Gd₂Re₃B₆ (C2/c), (0 0 1) surface plane, outermost layer a half layer of Re, subsurface Gd / r²SCAN / work function 3.37 eV